DFT results

We ran r²SCAN on orthorhombic Al11 La3 (123) in Immm, No. 71 (2 Al termination above Al) and found that its scalar surface stress ½ Tr f (positive if tensile) is 0.5 N/m.
We ran r²SCAN on the (105) surface of Y5PdAl4 in P4/mmm (ending in Y5PdAl4 over Y5PdAl4) and found that its scalar surface stress ½ Tr f (positive if tensile) is 1.5 N/m.
We ran r2SCAN+rVV10 on NaCl-type tin telluride (110) (SnTe termination above SnTe) and found that its scalar surface stress ½ Tr f (positive if tensile) is 0.5 N/m.
When orthorhombic Ge1 Ni1 Zr1 (100) in Pnma, No. 62 (a half-occupied layer of Zr termination above a half-occupied layer of Zr and Ni) is calculated with r²SCAN, the scalar surface stress ½ Tr f (positive if tensile) is 1.2 N/m.
We ran r2SCAN+rVV10 on anti-K2NiF4-type Ba$_4$As$_2$O (101) (a half-occupied layer of BaO termination above Ba) and found that its scalar surface stress ½ Tr f (positive if tensile) is 0.5 N/m.
When monoclinic O6 Pt1 Sb1 Sr2 (100) in C2/m, No. 12 (Sr termination above O) is calculated with r²SCAN (remark: The ionisation energy lies outside the usual range, so it may be wrong), the scalar surface stress ½ Tr f (positive if tensile) is -0.8 N/m.
When monoclinic Bi1 Ir1 O6 Sr2 (111) in P2$_1$/c, No. 14 (O termination above O and 2 O) is calculated with r²SCAN, the scalar surface stress ½ Tr f (positive if tensile) is 0.6 N/m.
When trigonal Co1 Fe5 (11$\bar{2}$0) in P$\bar{3}$m1, No. 164 (Co1 Fe5 termination above Co1 Fe5) is calculated with r²SCAN, the scalar surface stress ½ Tr f (positive if tensile) is 2.0 N/m.